Simulation summary

Sc2Ni4Al3 [Cmce] by r²SCAN → volume per atom 14.3 Å³ per atom